Calculated properties

[r2SCAN] Cu2CdGeSe2S2 (C2): C44 = 38.5 GPa, C55 = 23.5 GPa, C66 = 39.0 GPa, C15 = -11.6 GPa, C25 = -0.7 GPa, C35 = 7.4 GPa
[r2SCAN] Pt8ZnAl2 (C2/m, monoclinic): Fermi-level DOS projected onto Pt 5d orbitals (per eV per Pt atom) = 0.69, Fermi-level DOS projected onto Zn 3d orbitals (per eV per Zn atom) = 0.010, Fermi-level DOS projected onto Al 3p orbitals (per eV per Al atom) = 0.18
[HSE06] Fe2CoNiN (P4/mmm, tetragonal): calculated energy band gap = 0.00 eV
[r2SCAN] wurtzite-stannite Ag2ZnSiS4: Ag 4d PDOS per atom integrated over occupied states = 9.8, centroid of the occupied Ag 4d PDOS (E_VBM = 0) = -3.12 eV, Zn 3d PDOS per atom integrated over occupied states = 10, centroid of the occupied Zn 3d PDOS (E_VBM = 0) = -6.87 eV, Si 3p PDOS per atom integrated over occupied states = 2.2, S 3p PDOS per atom integrated over occupied states = 4.9
[r2SCAN] Sr2AgIrO6 (P-1, triclinic): volume = 13.7 Å³/atom
[r2SCAN] Co3Pt7 (C2/m, monoclinic) (remark: metallic, and in good metals electrons carry most of the heat): K/G = 2.50, longitudinal sound velocity = 4.53 km s⁻¹, shear-wave speed cs = 2.31 km s⁻¹, average elastic wave velocity vm = 2.59 km s⁻¹, Debye temperature (ΘD) = 319 K, minimum lattice thermal conductivity κ_min = 0.87 W/m·K
[r2SCAN+rVV10] Mg3Si4O10(O2) (Cc, monoclinic): Bader partial charge averaged over Mg sites = 1.76 e, Bader partial charge averaged over Si sites = 3.35 e, Bader partial charge averaged over O sites = -1.56 e
[r2SCAN] CaMg14Ti (Pm, monoclinic): electric field gradient Vzz at Ca = -1.10 ×10²¹ V/m², Ca quadrupolar asymmetry parameter ηQ = 0.93, Ca quadrupolar coupling magnitude = 1.09 MHz, highest pure quadrupole resonance frequency of calcium = 0.212 MHz, electric field gradient Vzz at Ti = -1.36 ×10²¹ V/m², Ti quadrupolar asymmetry parameter ηQ = 0.07
[r2SCAN+U] Cr4Si2O7Cl2 (Pc, monoclinic): Bader partial charge averaged over Cr sites = 1.47 e, Bader partial charge averaged over Si sites = 3.33 e, Bader partial charge averaged over O sites = -1.57 e, Bader partial charge averaged over Cl sites = -0.76 e
[r2SCAN] RhIrGe2 (P21/m, monoclinic): imaginary part of the interband dielectric function at 3 eV = 13, imaginary part of the interband dielectric function at 5 eV = 12
[r2SCAN] BaSbF6 (C2/m, monoclinic): conduction-band density-of-states effective mass = 24 m_e, effective density of states at the conduction band edge at 300 K = 3e+21 cm^-3, energy separation to the next conduction band of the same spin = 3.70 eV, mh* = 22 m_e, DOS effective mass m*_DOS (holes) = 21 m_e, valence band effective density of states Nv at 300 K = 2.5e+21 cm^-3
[r2SCAN] Ba2Pd4Zn3In (P-4m2): Fermi-level DOS projected onto Ba 5d orbitals (per eV per Ba atom) = 0.58, Fermi-level DOS projected onto Pd 4d orbitals (per eV per Pd atom) = 0.21, Fermi-level DOS projected onto Zn 3d orbitals (per eV per Zn atom) = 0.006, Fermi-level DOS projected onto In 5s orbitals (per eV per In atom) = 0.072, Fermi-level DOS projected onto In 5p orbitals (per eV per In atom) = 0.86
[r2SCAN] Sc2H4S (R-3m, rhombohedral): average QTAIM atomic volume of Sc = 9.5 Å³, average QTAIM atomic volume of H = 6.6 Å³, average QTAIM atomic volume of S = 21.6 Å³
[r2SCAN+rVV10] Tl3OI (P63/mmc, hexagonal): electron effective mass m* = 0.29 m_e
[r2SCAN+rVV10] BaAgInP2 (C2/m): volume = 26.1 Å³/atom
[HSE06] TiGeMoO6 (P-31c): largest sphere-integrated Mo moment magnitude = 1.15 μB
[r2SCAN] NaLi3Mg4F12 (Im-3, cubic): electric field gradient Vzz at Na = 0.00 ×10²¹ V/m², electric field gradient Vzz at Li = 0.32 ×10²¹ V/m², Li quadrupolar asymmetry parameter ηQ = 0.10, Li quadrupolar coupling magnitude = 0.305 MHz, highest pure quadrupole resonance frequency of lithium = 0.153 MHz, electric field gradient Vzz at Mg = 0.083 ×10²¹ V/m²
[r2SCAN] Sc4Pd2Cu3 (C2/m): density of states at the Fermi level = 0.55 per eV per atom
[r2SCAN] Ba2Mg3GaSn4 (P-4m2, tetragonal): plasma frequency ωp = 3.83 eV, rms band velocity at the Fermi level = 8.13 ×10⁵ m/s, resistivity–mean free path product (ρλ) = 33.1 ×10⁻¹⁶ Ω m², smallest intraband plasma frequency = 0.50 eV, largest principal plasma frequency = 4.68 eV, product of resistivity and electron mean free path along the most favourable axis = 22.4 ×10⁻¹⁶ Ω m²
[HSE06] TlPbFeF6 (P3): largest sphere-integrated Fe moment magnitude = 4.10 μB
[r2SCAN] SrZrO3 (R-3, rhombohedral): Zr quadrupolar coupling magnitude = 8.98 MHz, highest pure quadrupole resonance frequency of zirconium = 2.69 MHz, electric field gradient Vzz at O = 1.13 ×10²¹ V/m², O quadrupolar asymmetry parameter ηQ = 0.72, O quadrupolar coupling magnitude = 0.698 MHz, highest pure quadrupole resonance frequency of oxygen = 0.193 MHz
[r2SCAN] La8N5 (C2/m, monoclinic): plasma frequency ωp = 1.67 eV, rms band velocity at the Fermi level = 1.91 ×10⁵ m/s, resistivity–mean free path product (ρλ) = 37.6 ×10⁻¹⁶ Ω m², smallest intraband plasma frequency = 1.51 eV, largest principal plasma frequency = 1.80 eV, product of resistivity and electron mean free path along the most favourable axis = 31.7 ×10⁻¹⁶ Ω m²
[r2SCAN] ScOsO4 (P21/c, monoclinic): enthalpy of formation = -2.26 eV atom⁻¹
[r2SCAN with spin–orbit coupling] CrMn2Zn (Fm-3m, cubic): net spin magnetization = 0.84 T
[r2SCAN] BaPdPt2In4 (R-3m, rhombohedral): wavelength of the reflectance dip = 460 nm, reflectance at the dip = 35 %
[r2SCAN+U] FeAs3O9 (Cc, monoclinic): C46 = 0.4 GPa
[HSE06] C12H5Cl5 (P-1): calculated energy band gap = 4.36 eV
[r2SCAN] Ni2In-type MnNiGa: imaginary part of the interband dielectric function at 3 eV = 10, imaginary part of the interband dielectric function at 5 eV = 8.6
[r2SCAN+rVV10] ZrSnSe2S2 (Pmn21, orthorhombic): S 3p PDOS per atom integrated over occupied states = 4.6, centroid of the occupied S 3p PDOS (E_VBM = 0) = -2.18 eV
[r2SCAN+U] Li2CuO2 (Immm, orthorhombic): Cu quadrupolar coupling magnitude = 21.5 MHz, highest pure quadrupole resonance frequency of copper = 10.8 MHz, electric field gradient Vzz at O = -4.04 ×10²¹ V/m², O quadrupolar asymmetry parameter ηQ = 0.40, O quadrupolar coupling magnitude = 2.50 MHz, highest pure quadrupole resonance frequency of oxygen = 0.729 MHz
[r2SCAN] CsBe2InF8 (C2/m, monoclinic): Be–F nearest-neighbor distance = 1.48 Å, In–F nearest-neighbor distance = 2.07 Å, Cs–F nearest-neighbor distance = 3.08 Å
[r2SCAN shifted to the HSE06 gap] Ag3GeF7 (Cm, monoclinic): long-wavelength limit of the optical refractive index n∞ = 1.67, clamped-ion dielectric permittivity ε(∞) = 2.78, refractive index at 589 nm = 1.70, optical anisotropy Δn in the long-wavelength limit = 0.090, Δn at 589 nm = 0.111, νd = 22